Q: What does rev-vdW-DF2 give for gaseous ZrCl4 (from the crystal with space group P2/c, 2 formula units per primitive cell)?
A: The dipole moment is 0.00 D and the lowest harmonic wavenumber is 95 cm-1.

Task: estimate the ωB97M-V without VV10//ωB97X-D3(BJ) result for gaseous TiCl4(PH3) (name: tetrachloro(phosphine)titanium).
Answer: dipole moment 4.22 D

Task: estimate the PBE0-D3(BJ) result for gaseous Zn(acac)2(OH2) (acac: acetylacetonato).
Answer: dipole moment 2.60 D, HOMO energy -6.91 eV, calculated HOMO-LUMO gap 5.39 eV, zero-point energy 657.6 kJ/mol, standard entropy at 298 K 624 J/(mol K) and harmonic wavenumber of the strongest infrared band 1639 cm-1

Task: estimate the scalar-relativistic r2SCAN result for an isolated neutral H–Ne atom pair (lowest-lying state found, taken as positive with the positive pole at Ne).
Answer: dipole moment (0.05 Å apart) 0.21 D, dipole moment (0.07 Å apart) 0.44 D, dipole moment (0.1 Å apart) 0.86 D, dipole moment (0.125 Å apart) 1.23 D, dipole moment (0.15 Å apart) 1.52 D and dipole moment (0.2 Å apart) 1.89 D

Q: What does ωB97M-V without VV10//ωB97X-D3(BJ) give for gaseous PtI2 (name: platinum diiodide)?
A: The dipole moment is 0.00 D.

Task: estimate the ωB97M-V without VV10//ωB97X-D3(BJ) result for gaseous Si(tBu)Cl3 (name: (tert-butyl)trichlorosilane).
Answer: dipole moment 2.19 D

Q: What does ωB97X-D3(BJ) give for gaseous triplet RuH(NHSi(OSiH3)3)(tmm)(CO)2 (tmm: trimethylenemethane) (remark: a species has a lower, rearranged form; a species is a high-lying triplet, not what would really form)?
A: The dipole moment is 3.38 D.

Q: What does PBE0-D3(BJ) give for gaseous As(iPr)Cl2?
A: The dipole moment is 2.91 D, the HOMO energy is -7.49 eV, the calculated HOMO-LUMO gap is 6.14 eV, the zero-point energy is 253.5 kJ/mol, the standard entropy at 298 K is 396 J/(mol K) and the harmonic wavenumber of the strongest infrared band is 383 cm-1.

Task: estimate the ωB97M-V without VV10//ωB97X-D3(BJ) result for gaseous NH3 (name: ammonia).
Answer: dipole moment 1.52 D and mean static electronic polarizability 2.07 Å³

Q: What does rev-vdW-DF2 give for gaseous Co(C6H10)(C5H5) (C6H10 has SMILES C=CCCC=C) (from the crystal with space group Pc, 2 formula units per primitive cell, an ordered model of a disordered crystal)?
A: The dipole moment is 0.50 D and the mean Co-C bond length is 2.051 Å.

Task: estimate the scalar-relativistic r2SCAN result for an isolated neutral Zr–Ru atom pair (lowest-lying state found, taken as positive with the positive pole at Ru).
Answer: dipole moment (0.7 Å apart) -3.62 D, dipole moment (0.8 Å apart) -1.44 D, dipole moment (0.9 Å apart) -2.07 D, dipole moment (1 Å apart) -2.40 D, dipole moment (1.1 Å apart) -2.55 D and dipole moment (1.2 Å apart) -2.05 D

Q: What does ωB97M-V without VV10//ωB97X-D3(BJ) give for gaseous SnCl2(NEtMe) (name: dichloro(ethylmethylamido)tin)?
A: The dipole moment is 5.99 D.

Q: What does PBE0-D3(BJ) give for gaseous CuCl(C2H4)?
A: The dipole moment is 5.90 D, the HOMO energy is -7.40 eV, the calculated HOMO-LUMO gap is 5.39 eV, the zero-point energy is 143.8 kJ/mol, the standard entropy at 298 K is 315 J/(mol K) and the harmonic wavenumber of the strongest infrared band is 333 cm-1.

Task: estimate the PBE0-D3(BJ) result for gaseous Ir(CH2CHCHCH2)Cp.
Answer: dipole moment 1.32 D, HOMO energy -5.71 eV, calculated HOMO-LUMO gap 5.54 eV, zero-point energy 455.9 kJ/mol and standard entropy at 298 K 388 J/(mol K)

Task: estimate the PBE0-D3(BJ) result for gaseous [Mg(NHtBu)2]2.
Answer: dipole moment 1.20 D, HOMO energy -5.29 eV, calculated HOMO-LUMO gap 4.70 eV, zero-point energy 1448.5 kJ/mol, standard entropy at 298 K 800 J/(mol K) and harmonic wavenumber of the strongest infrared band 3117 cm-1

Task: estimate the scalar-relativistic r2SCAN result for an isolated pair of neutral Rb and Pt atoms (lowest electronic state found, positive if the Pt end is positive).
Answer: dipole moment (1.4 Å apart) -3.60 D, dipole moment (1.5 Å apart) -4.03 D, dipole moment (1.6 Å apart) -4.46 D, dipole moment (1.8 Å apart) -5.25 D, dipole moment (2 Å apart) -5.96 D and dipole moment (2.2 Å apart) -6.64 D

Q: What does scalar-relativistic r2SCAN give for an isolated neutral Al–Pb atom pair (lowest-lying state found, taken as positive with the positive pole at Pb)?
A: The dipole moment (2 Å apart) is -0.66 D, the dipole moment (2.2 Å apart) is 0.05 D and the dipole moment (2.4 Å apart) is -0.10 D.

Q: What does rev-vdW-DF2 give for gaseous Mo(C6H9)(C5H5)(CO)2 (C6H9 has SMILES C1=CCCC[CH-]1) (from the crystal with space group P21/c, 4 formula units per primitive cell, hypothetical packing copied from the Cr analogue)?
A: The dipole moment is 4.37 D and the mean Mo-C bond length is 2.267 Å.

Q: What does PBE0-D3(BJ) give for gaseous Ni(PMe3)2?
A: The dipole moment is 0.00 D, the HOMO energy is -4.08 eV, the calculated HOMO-LUMO gap is 3.82 eV, the zero-point energy is 599.0 kJ/mol, the standard entropy at 298 K is 518 J/(mol K) and the harmonic wavenumber of the strongest infrared band is 948 cm-1.

Task: estimate the ωB97X-D3(BJ) result for gaseous RhH(NH2)Cl3 (remark: a species has a lower, rearranged form).
Answer: dipole moment 4.60 D

Q: What does scalar-relativistic r2SCAN give for an isolated neutral H–Fe atom pair (lowest-lying state found, taken as positive with the positive pole at Fe)?
A: The dipole moment (0.6 Å apart) is 1.21 D, the dipole moment (0.7 Å apart) is 1.31 D, the dipole moment (0.8 Å apart) is 1.39 D, the dipole moment (0.9 Å apart) is 1.48 D, the dipole moment (1 Å apart) is 1.60 D and the dipole moment (1.1 Å apart) is 1.73 D.

Task: estimate the ωB97M-V without VV10//ωB97X-D3(BJ) result for gaseous GeFCl2 (name: dichlorofluorogermyl radical).
Answer: dipole moment 1.67 D

Task: estimate the ωB97M-V without VV10//ωB97X-D3(BJ) result for gaseous BCl2(OSiH3) (name: dichloro(siloxy)borane).
Answer: dipole moment 1.70 D

Task: estimate the ωB97X-D3(BJ) result for gaseous MoHCp(OH)(CO)(NO).
Answer: dipole moment 2.63 D

Task: estimate the ωB97M-V without VV10//ωB97X-D3(BJ) result for gaseous AsH2(OEt) (name: ethoxyarsine).
Answer: dipole moment 1.27 D

Q: What does ωB97X-D3(BJ) give for gaseous RuH(C2H5)CpCl(CO) (remark: a species has a lower, rearranged form)?
A: The dipole moment is 5.72 D.

Task: estimate the ωB97M-V without VV10//ωB97X-D3(BJ) result for gaseous RhCp(CO) (name: carbonyl(cyclopentadienyl)rhodium) (remark: a ground state's spin is unsure).
Answer: dipole moment 2.04 D

Task: estimate the PBE0-D3(BJ) result for gaseous WHF4.
Answer: dipole moment 0.23 D, HOMO energy -7.00 eV, calculated HOMO-LUMO gap 3.36 eV, zero-point energy 42.1 kJ/mol, standard entropy at 298 K 348 J/(mol K) and harmonic wavenumber of the strongest infrared band 654 cm-1

Task: estimate the scalar-relativistic r2SCAN result for an isolated neutral Tc–Sn atom pair (lowest-lying state found, taken as positive with the positive pole at Sn).
Answer: dipole moment (0.35 Å apart) -0.52 D, dipole moment (0.4 Å apart) -1.54 D, dipole moment (0.45 Å apart) -2.60 D, dipole moment (0.5 Å apart) -3.76 D, dipole moment (0.6 Å apart) -0.97 D and dipole moment (0.7 Å apart) -0.86 D

Q: What does scalar-relativistic r2SCAN give for an isolated neutral Ba–W atom pair (lowest-lying state found, taken as positive with the positive pole at W)?
A: The dipole moment (0.4 Å apart) is 0.48 D, the dipole moment (0.45 Å apart) is -0.40 D, the dipole moment (0.5 Å apart) is -0.83 D, the dipole moment (0.6 Å apart) is -1.90 D, the dipole moment (0.7 Å apart) is -5.81 D and the dipole moment (0.8 Å apart) is -6.10 D.

Task: estimate the ωB97M-V without VV10//ωB97X-D3(BJ) result for gaseous SiCp (name: (cyclopentadienyl)silicon).
Answer: dipole moment 0.98 D

Q: What does PBE0-D3(BJ) give for gaseous TiH(OtBu)3?
A: The dipole moment is 3.20 D, the HOMO energy is -7.60 eV, the calculated HOMO-LUMO gap is 7.04 eV, the zero-point energy is 1008.2 kJ/mol, the standard entropy at 298 K is 643 J/(mol K) and the harmonic wavenumber of the strongest infrared band is 1059 cm-1.